## Ti₂MoSb [P4/mmm, No. 123], Ta_Ti, 1 out of 16
r²SCAN+D3(BJ)-ATM+SOC results
density of states within about 0.4 eV of the Fermi level: 0.638 states/eV per atom

## SrGaAlSe4 [P4/nbm], (100) surface, 15.3 Å film
r²SCAN results
electron affinity: 3.86 eV

## CaCo₄Sn₆, (001)-oriented slab, ca. 9 Å thick, in the ordered crystal's own setting
HSE12s results
remark: doubtful: this k-mesh is coarse for a metal
work function: 4.51 eV

## Mg2IrCuO6 [R3], Cd substituting for Cu, 1 in 4
vdW-DF3-opt2 results
density of states within about 0.4 eV of the Fermi level: 0.582 states/eV per atom

## RaI4 [P-1], (100) surface, 11.6 Å film
PBEsol results
surface energy: 0.16 J/m2

## PbNbF₆ [Fm3̄m, No. 225]
r²SCAN results
remark: doubtful: a missing or small moment may come from starting with too little spin, or none
density of states within about 0.2 eV of the Fermi level: 1.894 states/eV per atom

## dihafnium silicide [I4/mcm, No. 140]
r²SCAN+rVV10 results
density of states within about 0.4 eV of the Fermi level: 0.394 states/eV per atom

## K₂NaCdF₆ [I4/m, No. 87], Al_Cd, 1 out of 4
r²SCAN+SOC results
substitution energy: -9.10 eV

## ZrRhAu [I4mm, No. 107]
r²SCAN results
lattice constant a: 3.444 Å
lattice constant c: 8.894 Å
density: 12.31 g/cm³
mean distance to the nearest neighbour: 2.791 Å
shortest distance between two atoms: 2.758 Å

## Ta₄NbAu [Amm2, No. 38]
HSEsol results
volume: 17.3 Å³/atom

## PtCu3Zn [C2/m], (100) surface, 8.2 Å film
rMS-RPBEl results
density of states within about 0.2 eV of the Fermi level: 0.358 states/eV per atom

## Np₂Ni₂In(100) surface [P4/mbm, No. 127], 10.5 Å thick film
r²SCAN results
remark: not the ground state; doubtful: it includes the strain energy of another functional's geometry
surface energy: 1.52 J/m2

## Co2Hf3Ge4 [C2/m], (010) surface, 6.0 Å film
HSEsol results
calculated band gap: 0.00 eV

## Cu4ZnSn [F-43m], Cd substituting for Sn, 1 in 4
HSE06 results
density of states within about 0.4 eV of the Fermi level: 0.310 states/eV per atom

## Y₅GeTe₄(001) surface [I4/m, No. 87], 9.0 Å thick film
HSEsol results
calculated band gap: 0.00 eV

## CdHg₂SeTe₂(100) surface [Imm2, No. 44], 11.3 Å thick film
LDA results
ionization energy: 5.18 eV